Calculated properties

Calculations on triclinic C9H7Mo2N7O6 (P-1) with r2SCAN+rVV10 yield a shear modulus of 9.9 GPa, a Young's modulus of 25.4 GPa, a Poisson ratio of 0.29, a density of 2.46 g/cm³, a hydrostatic bulk modulus of 12.3 GPa and a universal anisotropy index of 15.
Calculations on tetragonal Zn5Ca2Si3 (P-4m2) with r2SCAN yield an interband ε2 (0.5 eV) of 36, an interband ε2 (0.75 eV) of 24, an interband ε2 (1 eV) of 22, an interband ε2 (1.25 eV) of 26, an interband ε2 (1.5 eV) of 26 and an interband ε2 (2 eV) of 24.
With r2SCAN, we obtain for monoclinic Sn2Zn2As3N (C2) a mean Bader basin volume (Zn) of 14.7 Å³, a mean Bader basin volume (Sn) of 21.6 Å³, a mean Bader basin volume (As) of 28.4 Å³ and a mean Bader basin volume (N) of 15.6 Å³.
With r2SCAN, we obtain for Sc4Nb2Al3C3 (C2/c) a mean Bader basin volume (Sc) of 10.9 Å³, a mean Bader basin volume (Nb) of 15.3 Å³, a mean Bader basin volume (Al) of 26.0 Å³ and a mean Bader basin volume (C) of 14.7 Å³.
Calculations on monoclinic W5Nb2Ta5 (C2/m) with r2SCAN yield a unscreened plasma energy of free electrons of 6.08 eV, a least unscreened plasma energy over polarisations of 5.80 eV, a lowest plasmon of 23.65 eV, a plasmonic quality −ε1/ε2 at 633 nm of 0.05, a sunlight absorbed by an opaque piece of 35 % and a daylight through a 10 nm film of 21 %.
With HSE06, we obtain for monoclinic URbBr4 (C2/c) a sizes of the largest moments within atomic spheres (U) of 2.67 μB.
With HSE06, we obtain for Ag3RuF7 (Cm) a calculated band gap of 2.59 eV.
With r2SCAN, we obtain for Sc4MgRu2Ga (R-3m) a mean Bader charge (Sc) of 1.42 e, a mean Bader charge (Mg) of 1.37 e, a mean Bader charge (Ru) of -2.89 e and a mean Bader charge (Ga) of -1.28 e.
With r2SCAN, we obtain for tetragonal Pb2Fr3F7 (I4/mmm) a mean Bader basin volume (Fr) of 41.6 Å³, a mean Bader basin volume (Pb) of 20.8 Å³ and a mean Bader basin volume (F) of 17.7 Å³.
Calculations on orthorhombic CuLaCaGe3 (Fmmm) with r2SCAN yield an elastic constant (C11) of 163 GPa, an elastic constant (C12) of 33.4 GPa, an elastic constant (C13) of 54.3 GPa, an elastic constant (C22) of 116 GPa, an elastic constant (C23) of 29.7 GPa and an elastic constant (C33) of 162 GPa.
Calculations on monoclinic KMnCmWO6 (P2_1) with r2SCAN+U yield an energy above hull of 0.0 meV/atom, a density of 8.01 g/cm³ and a net moment of 0.00 μB per formula unit.
With r2SCAN, we obtain for Cu3Au-type Pt3V a permittivity at 633 nm (ε1) of 6.6 and a permittivity at 633 nm (ε2) of 35.
With r2SCAN+SOC, we obtain for orthorhombic GaLiNa2P2 (Cmce) a valence spin splitting of 0.00 meV, a valence spin splitting coefficient α of 0.00 eV Å, a conduction spin splitting of 0.00 meV and a conduction spin splitting coefficient α of 0.00 eV Å.
Calculations on triclinic C27H41NO8S (P1) with r2SCAN+rVV10 yield a field gradient Vzz (N) of -11.0 ×10²¹ V/m², a field gradient's asymmetry (N) of 0.25, a quadrupole coupling size (N) of 5.46 MHz, a highest NQR line (N) of 4.44 MHz, a field gradient Vzz (S) of -20.1 ×10²¹ V/m² and a field gradient's asymmetry (S) of 0.48.
Calculations on cubic Ni21Sb2P6 (Fm-3m) with r2SCAN yield a states at Fermi level with spin-orbit coupling of 0.51 per eV per atom.
With HSE06, we obtain for triclinic La2Ca3SrSb2O12 (P1) a calculated least direct gap of 5.95 eV, a calculated band gap with spin-orbit coupling of 5.72 eV and a calculated least direct gap with spin-orbit coupling of 5.95 eV.
With r2SCAN, we obtain for tetragonal Al3Ni4Si (P4/mmm) a unscreened plasma energy of free electrons of 6.52 eV, a least unscreened plasma energy over polarisations of 6.00 eV, a lowest plasmon of 18.92 eV, a sunlight absorbed by an opaque piece of 39 %, a daylight through a 10 nm film of 33 % and a width of hyperbolic range of 0.00 eV.
Calculations on hexagonal Ga3NiSc3Si2 (P-62m) with r2SCAN yield a bulk modulus of 110 GPa.
With r2SCAN+rVV10, we obtain for monoclinic SrKSbS4 (P2_1/m) a quadrupole coupling size (Sr) of 26.8 MHz, a highest NQR line (Sr) of 4.09 MHz, a field gradient Vzz (Sb) of -2.81 ×10²¹ V/m², a field gradient's asymmetry (Sb) of 0.45, a quadrupole coupling size (Sb) of 36.9 MHz and a highest NQR line (Sb) of 10.7 MHz.
With r2SCAN+U, we obtain for KVCl2F2 (Cmmm) a mean spins with what they induce (V) of 2 μB.
With r2SCAN, we obtain for hexagonal Ti4GeC2Sb (P-6m2) a volume of 14.1 Å³ per atom.
With r2SCAN shifted to the HSE06 gap, we obtain for RbH5P2O8 (C2/c) a refractive index at long wavelengths of 1.50, an electronic permittivity of 2.25, a refractive index at 589 nm of 1.51, a birefringence at long wavelengths of 0.055, a birefringence at 589 nm of 0.056 and a Abbe number of 89.
With r2SCAN+U, we obtain for Ba2YNpO6 (C2/m) a sizes of spin moments (with spin-orbit coupling, Np) of 1.72 μB.
Calculations on monoclinic BiPd2Sr2 (C2/c) with r2SCAN+rVV10 yield a states at the Fermi level of 0.43 per eV per atom.